Ba2SrCaTi4O12 [I4/mmm, tetragonal] by MACE-MPA-0 (machine-learned potential) => Debye temperature Θ_D from the average sound velocity 619.9 K
Na2SnBi5 [I4/mmm, tetragonal] by MACE-MPA-0 (machine-learned potential) => Debye temperature Θ_D from the average sound velocity 131.9 K